r2SCAN with semicore states gives an In atom (bonded to 5 O at 2.07 to 2.25 Å) in amorphous In-Ga-Zn oxide (In:Ga:Zn = 2:1:1) (defect-free, quenched sample 8) (remark: such values missed their lab check, which had only other elements; a learned potential made the glass) a C_Q (e²qQ/h) of ¹¹⁵In of 141 MHz.
optB86b-vdW on r2SCAN geometries predicts that vacancy-mediated Zn diffusion in PtAl₂ (platinum dialuminide) (space group Fm-3m) (substitutional on the Al site, paired with V_Al) (remark: the same calculation in r2SCAN missed its lab check) has an Ea for diffusion at constant cv of 0.89 eV.
PBEsol ΔSCF on r2SCAN geometries gives the complex formed by an O-site vacancy and a H interstitial in rock salt magnesium oxide (charge +1, atom: O with 6 Mg at 2.08 to 2.14 Å, 2.9 Å from the defect) (remark: such values missed their lab check; the H fills the vacancy) an O 1s binding energy shift with respect to the pristine bulk of 0.44 eV.
transition-state theory on rev-vdW-DF2//r2SCAN+rVV10 gives the reaction H2 → H* + H* (dissociative adsorption) on bare β-Ga₂O₃(010) surface (in-plane supercell area 1.37 nm²) (remark: r2SCAN+rVV10 missed its lab check on barriers) a log10(rate/s⁻¹) per free site from the gas at 1 Torr, 100 °C of 4.1, a log10(rate/s⁻¹) per free site from the gas at 1 Torr, 200 °C of 4.0, a log10(rate/s⁻¹) per free site from the gas at 1 Torr, 300 °C of 3.8 and a log10(rate/s⁻¹) per free site from the gas at 1 Torr, 400 °C of 3.8.
LAK on r2SCAN geometries predicts that diamond (Fd-3m) with As_C defects at a concentration of 2.8×10²¹ cm⁻³ (site fraction 1.56%) (neutral dopants arranged periodically, fixed undoped r2SCAN cell, without spin-orbit interaction) (remark: the same calculation in HSE06 missed its lab check) has a computed Eg(charged) − Eg(neutral) for the undoped host with as many extra electrons in jellium of -0.015 eV, an electron effective mass from the plasma frequency (undoped host in jellium, same n) of 0.430 m_e and an unscreened plasma frequency of the undoped host with the same number of electrons in a jellium background of 2.98 eV.
ωB97M-V/SMD//B3LYP-D4 predicts that aqueous-phase Si–Cl bond cleavage by H2O in a Si(SiH₃)₃–Cl cluster representing silicon after halogen etching (direct mechanism in pure water, no adduct, 6 extra explicit H2O) (remark: this method missed its lab check; the change with temperature is unreliable) has a Gibbs free energy barrier at 80 °C (largest rise from the reactants or any preceding minimum) of 41.0 kJ/mol, a decadic logarithm of the Eyring–Polanyi rate per bond in s⁻¹ at 80 °C in neat water of 6.8, a Gibbs free energy barrier at 160 °C (largest rise from the reactants or any preceding minimum) of 54.7 kJ/mol and a decadic logarithm of the Eyring–Polanyi rate per bond in s⁻¹ at 160 °C in neat water of 6.4.
r2SCAN meta-GGA gives the complex formed by Al replacing Zr and C replacing O in baddeleyite (zirconium dioxide) (+1 charge state, on the oxygen site with 3 zirconium neighbors between 2.05 and 2.16 Å) (remark: such values missed their lab check) an initial-state O 1s core-level binding-energy shift relative to the perfect crystal (single atom 2.0 Å from the defect center, lower value of the 2 inequivalent sites at that distance) of 0.80 eV, an initial-state chemical shift of the oxygen 1s binding energy, referenced to the perfect lattice, for the atom with the higher value of 2 distinct kinds lying 2.0 Å from the centre of the defect of 1.15 eV, an initial-state chemical shift of the oxygen 1s binding energy for one atom 2.4 Å from the centre of the defect, referenced to the perfect lattice of 0.11 eV, an initial-state chemical shift of the oxygen 1s binding energy for one atom 2.5 Å from the centre of the defect, referenced to the perfect lattice of 0.05 eV, an initial-state chemical shift of the oxygen 1s binding energy for one atom 2.8 Å from the centre of the defect, referenced to the perfect lattice of 0.06 eV and an initial-state chemical shift of the oxygen 1s binding energy for one atom 2.9 Å from the centre of the defect, referenced to the perfect lattice of 0.16 eV.
r2SCAN meta-GGA predicts that interstitial O near the interfaces of Hf₀.₅Zr₀.₅O₂ on an interfacial SiO₂ layer on Si(001) (6.5 Å into the Si from interface 1, the upper (001) face of Si against SiO2, bonded to 2 Si at charge 0, Fermi level at the VBM of Si, against O2 molecules) (remark: one site in one model; not converged with the cell's size; not checked against measurements) has a formation energy (q = 0) of -2.93 eV.
harmonic transition-state theory on RPBE//rev-vdW-DF2 predicts that the reaction CH3C(CH2)CH2* → tmm* + H* on Al-terminated Ni2Al3(10-11) (tmm: trimethylenemethane) has a base-10 logarithm of the forward reaction rate constant in s⁻¹ at 200 °C of 4.6, a base-10 logarithm of the forward reaction rate constant in s⁻¹ at 300 °C of 6.1, a base-10 logarithm of the forward reaction rate constant in s⁻¹ at 400 °C of 7.2 and a log10 kb (s⁻¹ per site, unit coverages) at 300 °C of 1.4.
rev-vdW-DF2 gives the reaction MoO2(acac)2* → MoO2(CH3C(O)CHC(CH2)O)(acac)* + H* on Mo(321) precovered with 16.2 B per nm² (1.67 nm² cell, acac: acetylacetonate) (remark: this method missed its lab check on clean surfaces' barriers) an Ea from the adsorbed reactant of 0.81 eV and an apparent activation energy relative to the gas-phase reactant of -3.36 eV.
r2SCAN meta-GGA gives CuAl₂ (copper dialuminide) (space group I4/mcm) (C16 structure, uniaxial tension along [001], all other stress components relaxed) a minimum acoustic wave modulus ρv_min² (5.6% strain in tension) of 8.5 GPa.
r2SCAN+rVV10//rev-vdW-DF2 gives the bond-breaking step Si₂H₆* → SiH₃SiH₂* + H* on fluorine-precovered ruthenium (0001), 11.8 F nm⁻² (slab cell with a surface area of 1.02 nm²) (remark: not checked against measurements; it may split as it lands; an adsorbed state may be short-lived) a reaction energy for separately adsorbed reactants and products of -0.33 eV.
PBE0-D3(BJ)/SMD//B3LYP-D4 gives the aqueous cleavage of the Ti-O bond of Ti(OH)3-OTi(OH)3 (a cluster model of TiO2) by HF2⁻ (3 further explicit waters, etchant at 1 mol/L, a path on which the metal first binds the new group) (remark: this method missed its lab check; the metal has fewer neighbors than in many solids, so may react far more easily than its film; the metal may hold too few waters; ωB97M-V's barriers on metals are below measured ones; forms with a further bridge, which can be much lower, were left out) a Gibbs free energy barrier at 25 °C (largest rise from the reactants or any preceding minimum) of 49.1 kJ/mol and a per-bond log10 TST rate (rate in s⁻¹) for 1 M etchant at T = 25 °C of 4.2.
rev-vdW-DF2//r2SCAN+rVV10 gives the reaction Mg-O-H* + Sn(NMe2)4 → Mg-O-Sn(NMe2)3* + HNMe2 (next cycle's ligand exchange; following O-H* + MgCp2 → O-Mg(C5H5)* + CpH and then O-Mg(C5H5)* + H2O → O-Mg(OH)* + CpH; the grafted Mg is bonded to two O and one OH of the surface) on OH-terminated α-cristobalite SiO₂(101) with 4.9 OH nm⁻² as single silanols (A_cell = 1.63 nm²) (remark: not checked against measurements; the reference surface relaxed to a lower form; the starting fragment isn't quite the equation's) an overall reaction energy ΔE (isolated reactants → isolated products) of -1.29 eV, a net energy change for adsorption plus surface reaction, starting from separated reactants and excluding product desorption of -2.25 eV and an energy required to desorb the gaseous product of 0.96 eV.
r2SCAN+rVV10 predicts that the reaction HCl(g) → Cl(surface) + 1/2 H2(g) on initially bare 4H-SiC(11-20), after adsorbing 3.7 Cl per nm² (1.07 nm² cell) (remark: this method missed its lab check on metals) has an average ΔE of reaction over the coverage range from zero to the present coverage of -1.49 eV.
HSE06 ΔSCF on r2SCAN geometries gives a Ga atom (with a share of the trapped electrons; neighbours O at 1.90, 1.92 and 1.92 Å; nearest metal Ga at 3.08 Å; 1.56 Å from the defect) at an O vacancy with one H 2.6 Å away (charge -1; as H on metal; the missing O was bonded to 2 In and 1 Ga; the metals nearest to the vacant site are Ga at 1.6 Å, In at 1.9 Å, In at 2.0 Å, Ga at 3.6 Å and In at 3.7 Å) in amorphous ternary oxide containing indium and gallium in a mole ratio of 1 to 1 (remark: not checked against measurements; a learned potential made the glass; metals trap two of the electrons, and in HSE06 such forms are almost never as stable as charge +1; without the cell's charged background, about 0.2 eV higher per unit of positive charge) a Ga 2p core-level binding energy shift relative to the Ga average in the defect-free film of -0.74 eV.
HSE06 hybrid DFT predicts that vanadium replacing Ti in rutile titanium dioxide (space group P4₂/mnm) (charge -1, spin 1, about D2h symmetry, nucleus: O with 2 Ti at 1.89 to 1.92 Å and 1 V at 2.01 Å, 2.01 Å from the atom with the most spin, mean of 4 alike) has a ¹⁷O isotropic hyperfine coupling constant of 3.22 MHz, an anisotropic ¹⁷O hyperfine coupling constant b (A∥ = a + 2b) of -0.94 MHz, a quadrupolar coupling constant χ of oxygen-17 of 1.67 MHz, a quadrupolar asymmetry parameter ηQ of 0.85, a ∫(ρ↑ − ρ↓) dV over the atom's Voronoi cell of 0.019 electrons and an integrated s spin density inside the atomic PAW sphere of -0.001 electrons.
PBEsol at r2SCAN's lattice gives the complex formed by C replacing N and a H interstitial in wurtzite aluminum nitride (charge state +1, Cs symmetry) a carbon–hydrogen bond distance in the defect center of 1.119 Å.
DFT (PBEsol) predicts that wurtzite-phase AlN in which 25% of the cations are replaced by magnesium and 25% by zirconium, with every second basal cation layer left undoped (Al₂₄Mg₁₂Zr₁₂N₄₈ supercell, zero stress) (remark: the same calculation in r2SCAN+rVV10 missed its lab check) has a kt2 (electromechanical coupling) of 18.7 %.
HSE06 (relaxed in HSE06) predicts that O-site F in amorphous In-Zn mixed oxide ([In]:[Zn] = 1:2) (remark: a learned potential made the glass; not checked against measurements) has a width (standard deviation) of the distribution over sites of V_O filling energies (from half a molecule of F₂, charge going from +2 to +1, EF = E_CBM) of 0.80 eV.
PBE0-D3(BJ) on r2SCAN+rVV10 geometries predicts that the reaction Si-O + NH3 → Si-NH2 + H-O of one molecule with one Si-O bond in glassy Y₂Si₂O₇ (one reaction site chosen for a low transition state: 1.61 Å bond, attacked Si 4-fold coordinated by O, leaving O linked to 1 Si and 2 Y, making angles of 120° and 130° with the bond) (remark: a learned potential made the glass; the attacked bond doesn't fully break) has a computed Eg(Γ) of the product cell of 6.84 eV.
HSE06 hybrid DFT predicts that •Ge(Ge)_3 with added OH near the interface between GeO₂ and Ge(001) (Ge side of interface 2, d = 1.4 Å) (remark: one site in one model; the site was built around H, so may be tight; a lower structure may be missing; the passivant also bonds to other atoms; its depth differs with its charge; not checked against measurements) has a passivation reaction energy (negative if exothermic) exchanging atoms with O₂ molecules and H₂ molecules at a Fermi level at mid-gap of Ge of -2.58 eV and a passivation reaction energy ΔEr (products minus reactants, H₂O source, 1/2 H₂ by-product, EF at mid-gap of Ge) of 0.03 eV.
RPBE//r2SCAN+rVV10 gives the reaction Zn(SMe2)2* + 2 Cl* → Zn vacancy + ZnCl2(SMe2)2(g) at a top Zn atom (originally bonded to 4 Cl) on (100) surface of δ-ZnCl₂ (1.82 nm² slab cell) (remark: not checked against measurements; a state may be metastable) an E_des(etch product) of -0.12 eV.
ωB97X-D3(BJ) gives a ligand-exchange intermediate for WHBr₄(g) + BH₃(g) → WH₂Br₃(g) + BH₂Br(g) (doublet, with both the old and the new bonds) a B-Br bond distance (bond that forms during the reaction) of 2.01 Å and a Mayer bond index of the B-Br bond that the reaction creates of 0.98.